Computed values

Task: estimate the HISS result for YZr4Ru5 (P4/mmm).
Answer: density of states within about 0.2 eV of the Fermi level 0.189 states/eV per atom

Task: estimate the r2SCAN+SOC result for the (11-20) surface of SrMgAuAg (R3m) (9.4 Å film).
Answer: density of states within about 0.2 eV of the Fermi level 0.455 states/eV per atom

Task: estimate the DFT (PBEsol) result for the (110) facet of SnSeTe (C2/m) (d_slab = 15.1 Å).
Answer: density of states within about 0.2 eV of the Fermi level 0.406 states/eV per atom

Q: What does r2SCAN meta-GGA give for the (010) surface of AuAsTe (Cm) (8.0 Å film)?
A: The density of states within about 0.2 eV of the Fermi level is 0.321 states/eV per atom.

Q: What does r2SCAN+SOC give for Sr3Mg2 (P4/mmm)?
A: The density of states within about 0.2 eV of the Fermi level is 0.982 states/eV per atom.

Q: What does r2SCAN+D3(BJ)-ATM+SOC give for Ta2Au (Fmmm)?
A: The density of states within about 0.2 eV of the Fermi level is 0.578 states/eV per atom and the mean Fermi velocity is 5.356 10⁵ m/s.

Task: estimate the BLYP result for HfPd2Au (P4/mmm).
Answer: density of states within about 0.2 eV of the Fermi level 0.346 states/eV per atom and mean Fermi velocity 5.959 10⁵ m/s

Task: estimate the HSE06 hybrid DFT result for the (10-10) facet of AuSn2Sb (R-3m) (d_slab = 3.6 Å).
Answer: density of states within about 0.2 eV of the Fermi level 0.292 states/eV per atom